First-principles data

binary-encounter-Bethe (BEB) theory on G0W0 levels//ωB97X-D3(BJ) predicts that gaseous WOS (name: oxosulfidotungsten) (remark: not checked against measurements; a ground state's spin is unsure; spin-contaminated) has a total electron-impact ionization cross section at 10 eV of 0.288 Å², a total electron-impact ionization cross section at 12 eV of 1.12 Å², a total electron-impact ionization cross section at 15 eV of 2.88 Å², a total electron-impact ionization cross section at 20 eV of 5.46 Å², a total electron-impact ionization cross section at 30 eV of 8.59 Å² and a total electron-impact ionization cross section at 50 eV of 10.7 Å².
binary-encounter-Bethe (BEB) theory on G0W0 levels//ωB97X-D3(BJ) predicts that gaseous AlH3(NCMe) (name: (acetonitrile)trihydridoaluminium) (remark: not checked against measurements) has a total electron-impact ionization cross section at 10 eV of 0.0191 Å², a total electron-impact ionization cross section at 12 eV of 0.856 Å², a total electron-impact ionization cross section at 15 eV of 2.29 Å², a total electron-impact ionization cross section at 20 eV of 4.79 Å², a total electron-impact ionization cross section at 30 eV of 8.21 Å² and a total electron-impact ionization cross section at 50 eV of 10.6 Å².
binary-encounter-Bethe (BEB) theory on G0W0 levels//ωB97X-D3(BJ) gives gaseous RuH4 (name: ruthenium tetrahydride) (remark: not checked against measurements) a total electron-impact ionization cross section at 10 eV of 0.276 Å², a total electron-impact ionization cross section at 12 eV of 0.881 Å², a total electron-impact ionization cross section at 15 eV of 2.45 Å², a total electron-impact ionization cross section at 20 eV of 4.64 Å², a total electron-impact ionization cross section at 30 eV of 7.15 Å² and a total electron-impact ionization cross section at 50 eV of 8.78 Å².
binary-encounter-Bethe (BEB) theory on G0W0 levels//ωB97X-D3(BJ) gives gaseous Co(SiH3)(CO)2 (name: dicarbonyl(silyl)cobalt) (remark: not checked against measurements; a ground state's spin is unsure) a total electron-impact ionization cross section at 10 eV of 0.410 Å², a total electron-impact ionization cross section at 12 eV of 1.21 Å², a total electron-impact ionization cross section at 15 eV of 2.68 Å², a total electron-impact ionization cross section at 20 eV of 5.26 Å², a total electron-impact ionization cross section at 30 eV of 9.49 Å² and a total electron-impact ionization cross section at 50 eV of 13.1 Å².